Calculated properties

Q: What does r2SCAN meta-GGA give for Na4AlSi7ON11 (space group P1)?
A: The volume is 11 Å³/atom.

Task: estimate the r2SCAN+rVV10 result for F-43m ZnS(110) on Immm K2PtS2(001), fit 3.
Answer: work of separation 0.254 J/m², shortest distance across 3.24 Å and interface dipole 1.02 eV

Task: estimate the r2SCAN+rVV10 result for cubic SrO(100) with a C49 ZrSi2(010) overlayer (remark: this method failed a lab check: work of separation).
Answer: work of separation 2.25 J/m²

Q: What does r2SCAN meta-GGA give for W6RuC7 (space group P-6)?
A: The mass that the first step takes up as Ni is 109.4 %.

Task: estimate the r2SCAN+rVV10 with HSE06 band edges result for the cubic RbBr(100)/monoclinic Zn3Mo2O9(101) interface.
Answer: valence offset (film less substrate) 0.417 eV and conduction offset (film less substrate) 1.37 eV

Task: estimate the r2SCAN+rVV10 with HSE06 band edges result for an orthorhombic Hf3AlN(001) contact to hexagonal GaN(0001)B, coincidence cell 4 (remark: this method failed a lab check: a barrier's change between two metals on one substrate).
Answer: electron barrier 0.657 eV and hole barrier 2.54 eV

Q: What does r2SCAN+rVV10 give for tetragonal BaTiO3(100) with a fcc Ag(100) overlayer?
A: The shortest distance across is 2.39 Å and the interface dipole is 0.0472 eV.

Q: What does r2SCAN meta-GGA give for Ba2BN2F (space group Pnma)?
A: The magnetic moment is 0.0 μB/atom.

Q: What does r2SCAN+rVV10 give for P-3m1 MgCl2(0001) on Cmcm Al2TiO5(010)?
A: The work of separation is 0.244 J/m², the shortest distance across is 3.02 Å and the interface dipole is -0.110 eV.

Q: What does r2SCAN+rVV10 give for cubic SiGe(110) with a fluorite ThO2(110) overlayer?
A: The work of separation is 1.73 J/m², the shortest distance across is 1.73 Å and the interface dipole is -3.76 eV.

Task: estimate the r2SCAN+rVV10 result for Ni(001) on TaN(10−10) (tungsten carbide structure).
Answer: work of separation 3.05 J/m², work of adhesion (at most twice the metal's surface energy) 3.05 J/m², contact angle 87.4 degrees and spacing 1.82 Å

Q: What does r2SCAN meta-GGA give for Na2AlSi3ON5 (space group P31)?
A: The shear modulus is 108 GPa and the Young's modulus is 269 GPa.

Q: What does r2SCAN meta-GGA give for DyTcB2 (space group Pnma) (remark: 4f moments left out)?
A: The magnetic moment is 0.0 μB/atom.

Task: estimate the r2SCAN with HSE06 band edges result for the In2AsP(001)/Ti5Ge3 interface (remark: this method failed a lab check: a barrier's change between two contacts on one III–V crystal; this method failed a lab check: a barrier's change between two nitrides or other such compounds on Si or Ge).
Answer: electron barrier 0.0738 eV and hole barrier 0.677 eV

Task: estimate the r2SCAN+rVV10 with HSE06 band edges result for the tetragonal HfO2(101)/hexagonal MoTe2(0001) interface.
Answer: valence offset (film less substrate) -2.74 eV and conduction offset (film less substrate) 2.36 eV

Q: What does HSE06 hybrid DFT give for SrAlGeN3 (space group P21)?
A: The calculated least direct gap is 4.20 eV and the calculated band gap with spin-orbit coupling is 4.19 eV.